Crystal & Space group & Method & Remark & Energy of mixing from Mo4S3Se2Te3 and Re4S3Se2Te3 in the Cm structure [meV/atom] \\
\hline
Mo2Re2S3Se2Te3 & Cm & rev-vdW-DF2 & doubtful: it includes the strain energy of another functional's geometry & 23.98 \\
Mo3ReS3Se2Te3 & Cm & SevenNet-l3i5 (machine-learned potential) & doubtful: it includes the strain energy of another functional's geometry & 1.202 \\